Within LDA, Zr₈Ni₂AlGa (No. 89) (remark: doubtful: it includes the strain energy of another functional's geometry) is found to have an energy of mixing from Zr4NiAl and Zr4NiGa in the P4/mcc structure of -2.140 meV/atom.